At the r²SCAN level, the (01-12) surface of Al3O3N (R-3m) shows a surface energy of 1.9 J/m2. At the r²SCAN level, ThCeSi$_{4}$ (I-4m2) shows a density of 6.56 g/cm³, an energy above competing phases of 11 meV/atom, a cohesive energy of 5.40 eV/atom and a states at Fermi level of 0.84 per eV per atom. According to r²SCAN, Be$_{3}$HgTe$_{4}$ (P-43m) has an energy of formation of -0.3 eV/atom. At the AMSET (on r2SCAN's bands) level, Zn$_{2}$Na$_{2}$Si$_{2}$O$_{7}$ (Ama2) shows a mobility of electrons in the photodiode of 30.5 cm²/(V s) and a mobility of holes in the photodiode of 1.0 cm²/(V s). At the r²SCAN level, In$_{2}$Ag$_{3}$ (P-3m1) shows a shear modulus of 22 GPa and a Young's modulus of 59 GPa. According to r²SCAN, Zn$_{7}$MgO$_{8}$ (Cm) has a lattice thermal conductivity along a at 300 K by the Boltzmann equation in r2SCAN of 28.10 W/(m K), a lattice thermal conductivity along b at 300 K by the Boltzmann equation in r2SCAN of 26.10 W/(m K), a lattice thermal conductivity along c at 300 K by the Boltzmann equation in r2SCAN of 28.24 W/(m K), a free path beyond which half of the heat is carried at 300 K by the Boltzmann equation in r2SCAN of 155.6 nm, a mean lattice thermal conductivity with one isotope of each element at 300 K by the Boltzmann equation in r2SCAN of 29.25 W/(m K) and a share of the heat-carrying phonons' scattering that is by four-phonon collisions at 300 K by the Boltzmann equation in r2SCAN of 9.4 %. At the r2SCAN+rVV10 level, HgMg$_{2}$S$_{3}$ (Fdd2) shows a density of 4.09 g/cm³, an energy above competing phases of 54 meV/atom and a cohesive energy of 3.42 eV/atom. According to r2SCAN+rVV10, Hg2PO3F (Ibam) has a density of 6.85 g/cm³, an energy above competing phases of -15 meV/atom and a cohesive energy of 3.73 eV/atom. According to Boltzmann equation in the hybrid HSE06, CaAs$_{2}$P (P-1) (temperature: 300) has a mean lattice thermal conductivity at 300 K by the Boltzmann equation in HSE06 of 3.24 W/(m K), a lattice thermal conductivity in its worst direction at 300 K by the Boltzmann equation in HSE06 of 2.26 W/(m K), a ratio of the best direction's lattice thermal conductivity to the worst's at 300 K by the Boltzmann equation in HSE06 of 1.95, a mean width of the phonons, as a share of their frequency, at 300 K by the Boltzmann equation in HSE06 of 1.70 % and a share of the lattice thermal conductivity that is tunnelling between modes at 300 K by the Boltzmann equation in HSE06 of 3.34 %. At the r²SCAN level, Al$_{3}$MnHf$_{2}$ (R-3m) shows a computed band gap of 0.0 eV. At the G0W0@r2SCAN level, Sc$_{4}$Sr$_{3}$O$_{9}$ (R3) shows a computed least direct gap by G0W0, before the exciton of 5.61 eV. At the r2SCAN+rVV10 level, Sn$_{3}$Ti$_{10}$Sb$_{3}$ (10-12) (P-62m) shows a work function of 4.2 eV. At the r²SCAN level, IrHoSi$_{3}$ (I4mm) shows a shear modulus of 65 GPa and a Young's modulus of 169 GPa. According to r²SCAN, Ba2HfO4 (I4/mmm) has a lattice thermal conductivity in its best direction at 300 K by the Boltzmann equation in r2SCAN of 5.01 W/(m K). According to r²SCAN, Pd$_{6}$ThPr (P4/mmm) has a volume of 18 Å³/atom. At the r2SCAN+rVV10 level, NaYP₄O₁₂ (No. 9) shows a net moment of 0.0 μB/atom.